Computed values

With DFT-r2SCAN, we obtain for the symmetric Σ33 [11̄0] (118) tilt GB of fcc-Cu (remark: not checked against measurements) a work of separation of the perfect crystal along the grain boundary planes of 3.65 J/m².